Computed values

[r2SCAN+rVV10] ordered NbTe1.75Se0.25 (space group Cm, No. 8): average of the 6 shortest interatomic distances from the Nb site = 2.780 Å